Computed values

With r2SCAN, with independent particles, we obtain for orthorhombic HfNb$_2$C$_2$ [Immm] a k (film, λ = 248 nm) of 2.49 and an optical constant n of the film at a wavelength of 248 nm of 2.48.
With DD-RSH-CAM with spin-orbit coupling, we obtain for orthorhombic Ti$_2$Sn$_3$O$_{10}$ [Cmm2] a calculated VBM–CBM gap of 4.82 eV.
With r2SCAN, from the optical spectrum, we obtain for trigonal Bi$_4$AsTe$_7$ [P$\bar{3}$m1] a free-carrier plasma frequency ω$_p$ of 1.98 eV.
Calculations on trigonal NaSc2S3 [P-3m1] (spin-orbit: if heavy) with phonons alone in r2SCAN, at 300 K yield an electron-phonon resistivity ρ$_e$-ph at T = 300 K of 57.66 uOhm cm and an electronic mean free path ℓ at T = 300 K from r²SCAN, with any spin–orbit coupling correction included of 4.6 nm.
Calculations on KAsTeO6 [P312] with HSE06, of the electrons alone, at long wavelengths yield a n$_{max}$ − n$_{min}$ of 0.250 and a refractive index of 1.676.
With DFT (r2SCAN), we obtain for a (001)-oriented surface of monoclinic Ti$_3$Nb$_2$Mo [C2/m] a specific surface energy of 2.17 J m⁻².
With r2SCANh, we obtain for PbTi2O6 [C2/m] a magnetization M of 0.00 μB per atom.
Calculations on ScCrTeO6 [P321] with DFT (r2SCAN) yield a calculated VBM–CBM gap of 2.31 eV.
Calculations on chalcopyrite LiGaTe$_2$ with AMSET without the carriers' screening of phonons (r2SCAN's bands fitted to HSE06's, with spin-orbit coupling) yield an AMSET-calculated electron mobility μ$_e$ at 900 K of 7 cm²/(V s), an AMSET-calculated power factor (PF) at 900 K, maximised over electron concentration of 14.6 μW/(cm K²), an n-type Seebeck coefficient S (10¹⁹ cm⁻³, 900 K, AMSET) of -525 uV/K, a zT_max (n-type, 900 K, assumed κ$_{lat}$) of 0.91, an AMSET electron mobility along the second-best axis at 900 K of 8 cm²/(V s) and a Fröhlich scattering rate for electrons in the pristine material at 900 K of 221.1 per ps.
Calculations on monoclinic (C$_4$H$_3$O$_2$N$_2$F)(C$_2$H$_3$OF$_3$) [P2$_1$] with r2SCAN+rVV10 yield a ΔE$_f$ of -0.83 eV/atom.
Calculations on rhombohedral Mg$_2$TeSe [R3m] (temperature: 300, mass of: Mg, mass: 65.4) with Boltzmann equation in r2SCAN, with Mg's mass set to 65.4 yield a wave-like tunneling fraction of the lattice thermal conductivity at 300 K from the Boltzmann transport equation in r2SCAN with the mass of one element altered of 0.59 %, a four-phonon scattering fraction for heat-carrying modes at 300 K from the Boltzmann transport equation with r2SCAN and an altered atomic mass for one element of 13.7 %, a κ-weighted median phonon MFP at 300 K with mass substitution on one element (Boltzmann transport, r2SCAN meta-GGA) of 76.7 nm, a κ$_{ph}$,a (300 K, r2SCAN BTE, modified mass for one atomic species) of 9.98 W m-1 K-1, a b-axis lattice thermal conductivity at 300 K (BTE, r2SCAN) with the atomic mass of one element changed of 9.98 W m-1 K-1 and a c-axis lattice thermal conductivity at 300 K from the Boltzmann transport equation in r2SCAN with the atomic mass of one element altered of 8.44 W m-1 K-1.
Calculations on tetragonal Ti$_3$Pd$_2$ [I4/mmm] with DFT (r2SCAN) yield a ΔE$_f$ of -0.48 eV/atom.